DFT results

Within r2SCAN meta-GGA, CsMgI3 [P63/mmc] is found to have a calculated density of 4.25 g/cc, a decomposition energy (negative if stable) of -8 meV/atom and an energy of cohesion of 2.71 eV/atom.

Mg₇Sr₆H₂₆ [C2/m] was studied in r2SCAN meta-GGA, where its formation energy per atom equals -0.47 eV/atom.

a GaNaP(001) slab [C2/m] was studied in r2SCAN meta-GGA, where its surface energy per unit area equals 0.27 J/m^2.

Within r2SCAN meta-GGA, KYO2 [R-3m] is found to have a bulk modulus of 89 GPa.

VZrI₆ [P3̄1m] was studied in r2SCAN+D4, where its calculated density equals 4.85 g/cc and its decomposition energy (negative if stable) equals -4 meV/atom.

Within r2SCAN meta-GGA, Zr₂MgH₆ [R3̄m] is found to have a calculated density of 4.36 g/cc, a decomposition energy (negative if stable) of -17 meV/atom, an energy of cohesion of 3.54 eV/atom and a density of states at the Fermi energy of 0.12 per eV per atom.

Within r2SCAN meta-GGA, Co₂Ge [Pnma] is found to have a magnetic moment of 0.57 μB/atom.

TiFeAs [Pnma] was studied in r2SCAN meta-GGA, where its bulk modulus equals 147 GPa.

The (311) surface of Fe3Sn4 [C2/m] was studied in r2SCAN meta-GGA, where its surface energy per unit area equals 0.99 J/m^2.

Within r2SCAN meta-GGA, CaTiGeO5 [C2/c] is found to have a formation energy per atom of -2.86 eV/atom.

TaK₂Cl₆ [I4/mmm] was studied in r2SCAN meta-GGA (remark: the magnetic order is undecided), where its magnetic moment equals 0.11 μB/atom.

Within PBEsol+DMFT at 600 K with a fixed double counting, Mn5B6 [Cmmm] is found to have a relative DMFT spectral weight of the magnetic ions at the poorer gap edge (taken as 0 for no gap or a gap set by a wide band) of 0.00 % and a DMFT average long-lived local moment per Mn atom of 1.39 μB.